{"formula": "trigonal C1 In1 Nb1 Ta1", "sg": "P-3m1", "xc": "DFT-PBEsol", "mean density of states in a window of roughly ±0.2 eV centred on EF [states/eV per atom]": 0.420, "Voigt–Reuss–Hill shear modulus [GPa]": 109.2, "modulus of elasticity (Hill average) [GPa]": 272.4, "elastic modulus C11 [GPa]": 321.3, "elastic modulus C12 [GPa]": 88.36, "elastic modulus C13 [GPa]": 125.8}
{"formula": "tetragonal ordered ScHf2.5Zr0.5N4", "sg": "I4/mmm", "case": "-1% (110) biaxial strain", "xc": "DFT-r2SCAN", "mean density of states in a window of roughly ±0.4 eV centred on EF [states/eV per atom]": 0.273, "E_strained − E_unstrained [meV per atom]": 4.959, "mean in-plane stress (negative in compression) [GPa]": -6.826}
{"formula": "rhombohedral C3 Hf2 Mo2", "sg": "R3m", "xc": "MACE-MPA-0 (machine-learned potential)", "K0 [GPa]": 248}
{"formula": "cubic Mg1 O1 Sr3", "sg": "Pm-3m", "xc": "r2SCAN+rVV10", "cell volume per atom [Å³/atom]": 30}
{"formula": "orthorhombic Cd1 Cu1 Mg3 Si2 Zn2", "sg": "Amm2", "xc": "DFT-PBEsol", "formation energy per atom [eV/atom]": -0.1}
{"formula": "LaMnSiN", "sg": "P4/nmm", "case": "-1.2% uniaxial strain along [001]", "xc": "PBEsol+DMFT", "largest long-lived d-shell local moment in the paramagnetic state [Bohr magnetons]": 1.545, "largest equal-time local magnetic moment of any d shell [Bohr magnetons]": 2.390}
{"formula": "orthorhombic Mo1 Pb2 Ti3", "sg": "Cmmm", "xc": "DFT (LDA)", "mean density of states in a window of roughly ±0.2 eV centred on EF [states/eV per atom]": 0.850}
{"formula": "ZrNi2Cd3", "sg": "P6/mmm", "case": "on the lattice of ZrNi2Zn3", "xc": "DFT-HSE06", "calculated band gap [eV]": 0.0}
{"formula": "monoclinic Fe1 Mn2 Ni6", "sg": "C2/m", "xc": "DFT-r2SCAN", "mean density of states in a window of roughly ±0.2 eV centred on EF [states/eV per atom]": 0.625, "spin polarisation in the vicinity of the Fermi level [%]": -53.04, "maximum atom-resolved spin moment [Bohr magnetons]": 3.656}
{"formula": "cubic C6 Fe1 Mn1 N6 Rb2", "sg": "Fm-3m", "case": "ε_[111] = +1%, uniaxial", "xc": "AM05", "total magnetic moment per atom [Bohr magnetons per atom]": 0.1}
{"formula": "cubic Na1 O12 Sr4 Ta3", "sg": "Im-3m", "xc": "DFT-PBEsol", "cell volume per atom [Å³/atom]": 13}
{"formula": "AcMnTeO6", "sg": "P-31m", "xc": "DFT-r2SCAN", "remark": "not the ground state", "cell volume per atom [Å³/atom]": 14}
{"formula": "Zr3Ir2Cu", "sg": "Cmmm", "xc": "MGGAC", "mean density of states in a window of roughly ±0.2 eV centred on EF [states/eV per atom]": 0.545}
{"formula": "orthorhombic ordered In0.25Al0.75P0.5As0.5", "sg": "Cmm2", "xc": "DFT (LDA)", "cell volume per atom [Å³/atom]": 22}
{"formula": "Fe12Mn3Ni", "sg": "Pm-3m", "xc": "DFT-PBEsol", "K0 [GPa]": 222}
{"formula": "NiAs-type IrSn", "sg": "P63/mmc", "xc": "SCAN", "remark": "doubtful: it includes the strain energy of another functional's geometry", "formation energy per atom [eV/atom]": -0.2}